Simulation summary

r2SCAN+rVV10 run on Cl-covered Si(001)-2×1, reaction SiH4(g) + Cl* → H* + SiH3Cl(g) (exchange with a surface group; the two bonds swap partners) at a surface Ge atom next to Si, 2.36 nm² cell (remark: not checked against measurements) finished: binding energy before reaction (negative if bound) = -0.13 eV